crystal & symmetry & system & method & remark & result \\
\hline
InGaZnO$_4$ in the amorphous phase & - & In atom (bonded to 5 O; 3.59 Å from the defect) at interstitial H (charge -1; as H on metal; nearest metals Zn at 1.7 Å, Zn at 1.7 Å, Zn at 2.6 Å, Zn at 2.8 Å and Zn at 3.3 Å) & LAK on r²SCAN geometries & such values missed their lab check, which had only other elements; a learned potential made the glass; usually not the lowest form at this charge; includes a lasting rearrangement of the glass & quadrupole coupling C_Q of ¹¹⁵In 184 MHz \\
Si(CH3)3(OCH(CH2N(CH3)2)(CH3)) adsorbed on Ni(111) & - & - & optB88-vdW//rev-vdW-DF2 & the same calculation in rev-vdW-DF2 missed its lab check on binding energies & harmonic free energy of adsorption at 10 Pa (200 °C) -0.15 eV; harmonic free energy of adsorption at 10 Pa (300 °C) 0.15 eV; harmonic free energy of adsorption at 10 Pa (400 °C) 0.46 eV \\
on-surface decomposition Al(N(CH$_3$)$_2$)* → Al* + N(CH$_3$)$_2$* over Al/Ni-terminated NiAl(110) & - & - & r²SCAN+rVV10//rev-vdW-DF2 & the same calculation in rev-vdW-DF2 missed its lab check; the saddle has no imaginary mode on a rigid slab & activation barrier from the adsorbed reactant 1.51 eV \\
the reaction cyclo[CH(SiCl2)CHCHCHCH]* → (Cp)* + SiCl2* on Si-terminated C49-TiSi2(021) (axes a < c < b) & - & - & RPBE//rev-vdW-DF2 & not checked against measurements & reaction energy (each species adsorbed separately) -0.07 eV \\
ZrF$_4$(100) in the β phase & - & reaction Zr(C2H5)* + F* + C2H6(g) → Zr(C2H5)2* + HF(g) at a top Zr atom (originally bonded to 6 F), A = 1.54 nm² per surface cell & HSE06-D3(BJ)//r²SCAN+rVV10 & not checked against measurements & reaction energy of the ligand's uptake 2.68 eV \\
H-terminated Si(100)-(2×1), one H per dimer atom & - & etch step (*Si)2SiH2 + H(g) → (*Si)SiH3 + *Si• (H• breaking the Si-Si back bond; once the site has reacted with 1 H2), A = 1.18 nm² per surface cell & r²SCAN+rVV10 & - & zero-point correction to the reaction energy (from the separated reactants to the product) 0.19 eV \\
2-atom Zn cluster on the bare AlN(10$\bar{1}$0) surface & - & most stable configuration found, no reaction with the surface & HSE06+D3(BJ)//r²SCAN+rVV10 & the same calculation in r2SCAN+rVV10 missed its lab check & binding energy per atom against isolated adatoms (positive if bound) -0.03 eV; energy to detach one atom as an isolated adatom -0.07 eV; binding energy per atom against free atoms (positive if bound) 1.01 eV \\
isolated slab with 4 metal-atom layers built from bulk ferroelectric Pca21 HfO$_2$ in the (100) orientation & - & P ∥ c, 2 H$_2$O(ads) per face, 25 Å² cell & LDA on r²SCAN+rVV10 geometries & not checked against measurements & energy relative to the bulk monoclinic (P21/c) phase and free H2O at 0 K -119.1 meV per cation; energy of the crystal that it was cut from relative to the bulk monoclinic (P21/c) phase 48.6 meV per cation \\
Ta & Im-3m & under a constant hydrostatic pressure of 4 GPa, in tension along [111], other stresses relaxed, stress and strain counted from the hydrostatic state & DFT-r2SCAN & - & true tensile stress (at 1% tensile strain) 2.07 GPa; true tensile stress (at 2.5% tensile strain) 5.21 GPa; true tensile stress (at 5% tensile strain) 9.89 GPa; true tensile stress (at 7.5% tensile strain) 12.7 GPa; true tensile stress (at 8.8% tensile strain) 12.8 GPa \\
Co & Fm$\bar{3}$m & substrate-free layer, 0.69 nm thick, parallel to the (100) plane, 4 monolayers & RPBE on rescaled PBEsol geometries & not checked against measurements & excess energy over the bulk crystal (0 K) 0.432 eV/atom; excess energy per nominal surface area (0 K) 2.19 J/m² \\
breaking of the germanium–germanium bond in GeH(GeH$_3$)(SiH$_3$)-GeH$_3$ (a molecular model of SiGe) by reaction with liquid water & - & +3 explicit H2O, pure H2O, direct, no adduct & ωB97M-V/SMD//B3LYP-D4 & this method missed its lab check; the change with temperature is unreliable; a lower path may exist; ωB97M-V's barriers for Ge and SiGe are far above those from measured etch rates & Gibbs energy barrier at 80 °C (largest rise from the reactants or any minimum reached first) 181.6 kJ/mol; log10 of the Eyring rate per bond in s⁻¹ (80 °C, in pure water) -14.0; Gibbs energy barrier at 160 °C (largest rise from the reactants or any minimum reached first) 191.8 kJ/mol; log10 of the Eyring rate per bond in s⁻¹ (160 °C, in pure water) -10.2 \\
pristine W(110) & - & C atom (bonded to H and 2 C, and to W of the surface) of intact adsorbed acetylacetone (enol), coverage = 0.88/nm2 & PBEsol ΔSCF on r²SCAN+rVV10 geometries & its lab check passed, but had no case like this & core-level C 1s binding energy (from the Fermi level, calibrated to one measured line) 284.23 eV \\
zinc blende SiGe & - & Va$_{\mathrm{Ge}}$–Va$_{\mathrm{Si}}$ pair, an ordered alloy, charge +1, spin 1/2, about Cs symmetry, nucleus: Ge with 4 Si at 2.38 to 2.44 Å, 5.97 Å from the atom with the most spin, mean of 2 alike & r²SCAN on HSE06 geometries & - & net spin on the atom (in its Voronoi cell) 0.022 electrons \\
rutile cell of 8 TiO$_2$ formula units with 2 Ti replaced with Al and 1 O atom removed & - & (110) layer lattice-matched by strain to IrO$_2$, lowest in energy of the arrangements tried, Cm space group & DD-PBE0 on r²SCAN+rVV10 geometries & not checked against measurements & calculated band gap 3.85 eV \\
wurtzite GaN with Zn on 8.33% of the cation sites and Si on 8.33% of the cation sites & - & (0001) film at 0% biaxial strain, one quasi-random Ga40Zn4Si4N48 cell & HSE06 on r²SCAN+rVV10 geometries & this method missed its lab check & calculated band gap (counting any defect levels) 2.92 eV \\
gaseous ReMe & - & name: methylrhenium & CCSD(T)//ωB97X-D3(BJ) & - & vertical ionization energy 7.09 eV \\
a regular B-N bond near the interface of h-BN on monolayer WSe2 & - & 1.9 Å into the h-BN from interface 1, total charge 0, reaction: among the atoms of B-N + H2, a step that breaks H-H and forms B-H and N-H & HISS & one path at one site in one model; a more direct path may be much lower; may include a change elsewhere in the stack; not checked against measurements & energy of the transition state relative to the neutral site alone and H2 in the gas 3.29 eV \\
HfO$_2$/SiO$_2$ gate stack on Si(001) & - & O atom (bonded to 2 Si at 1.59 to 1.67 Å with an angle of 139°; 3.5 Å from the defect's centre; 0.8 Å into the amorphous SiO2 from the Si/SiO2 interface at the channel's lower face) at a Si dangling bond (backed by three Si) (charge -1; 0.4 Å into the Si from the Si/SiO2 interface at the channel's lower face) in a stack & PBEsol ΔSCF on HSE06 geometries & atoms' shifts narrowly missed their lab check; one small model of the interface & core-level O 1s binding-energy shift (relative to the mean line inside the amorphous SiO2 on the channel's upper face without the defect) -1.12 eV; initial-state part of the O 1s shift (relative to the mean line inside the amorphous SiO2 on the channel's upper face without the defect) -0.49 eV; final-state (screening) part of the O 1s shift (relative to the mean line inside the amorphous SiO2 on the channel's upper face without the defect) -0.63 eV \\
Si vacancy near the interface of SiO2 on 4H-SiC(11-20) & - & interface 2, 6.8 Å deep in SiC (4H polytype), site with C coordination number 4 & DFT-HSE06 & one site in one model; this method missed its lab check & isotropic C-13 hyperfine coupling of the atom with the most spin (charge state -3) 125.5 MHz \\
gas-phase ligand-exchange intermediate (reactants HfCl$_4$ + AlH(CH$_3$)$_2$, products HfHCl$_3$ + Al(CH$_3$)$_2$Cl) & - & singlet, both breaking and forming bonds present & ωB97X-D3(BJ) & - & Hf-Cl distance (bond that the reaction breaks) 2.63 Å; Hf-Cl Mayer bond order (bond that the reaction breaks) 0.47; Al-H distance (bond that the reaction breaks) 1.67 Å; Al-H Mayer bond order (bond that the reaction breaks) 0.50; Hf-H distance (bond that the reaction forms) 2.06 Å; Hf-H Mayer bond order (bond that the reaction forms) 0.44 \\
interstitial hydrogen in an m-HfO$_2$(010) stack contacted on both sides by W(110) electrodes & - & distance to the outermost electrode plane 2.0 Å, interface 1, sheet density 9.4×10¹³ cm⁻² & LAK & one site in one model; only its sign was checked against measurements & shift of the electron barrier (positive if the effective work function rises) 0.03 eV \\
NHNH* → NHN* + H* on Mo(111) & - & - & harmonic transition-state theory on rev-vdW-DF2 & this method missed its lab check on barriers & log10 of the forward rate constant in s⁻¹ (200 °C) 7.9; log10 of the forward rate constant in s⁻¹ (300 °C) 8.8; log10 of the forward rate constant in s⁻¹ (400 °C) 9.4; log10 of the backward rate constant in s⁻¹ (300 °C, per site at unit coverages) 3.0; log10 of the reaction probability per collision from the gas (300 °C) 0.0 \\
pristine Cu(111) & - & C atom (bonded to 3 H and I) of intact adsorbed CH3I, coverage = 1.14/nm2 & PBEsol ΔSCF on r²SCAN+rVV10 geometries & not checked against measurements & core-level C 1s binding-energy shift (relative to C bonded to 3 H and I in gaseous CH3I, after adding the adsorbate-free surface's work function) -2.44 eV \\
bare Ru(0001) surface & - & reaction RuO4 → RuO3* + O* at a full inhibitor layer of trimethoxy(propyl)silane (bound by Si(nPr)(OMe)3 → SiC6H15O3* + ½ H2; 1.9 per nm²), at a gas pressure of 10 Pa, in a 1.57 nm² simulation cell & transition-state theory on rev-vdW-DF2//r²SCAN+rVV10 & not checked against measurements; a structure isn't fully relaxed; from a constrained structure, not a true saddle; its electronic state is in doubt; with estimated vibrations & log10 of the reverse rate constant in s⁻¹ (250 °C) 12.5; log10 of the reaction probability per collision (250 °C) 0.0 \\